## Ga-site W with added F close to the a-Al2O3/a-InGaZnO4 interface, 2.4 Å into the a-InGaZnO4 from interface 1
r2SCAN results
remark: one site in one model; includes a wider rearrangement of the stack; not checked against measurements
binding energy (positive if bound) relative to interstitial F 6.3 Å into the amorphous InGaZnO4 (Fermi level at the VBM of amorphous InGaZnO4): 1.65 eV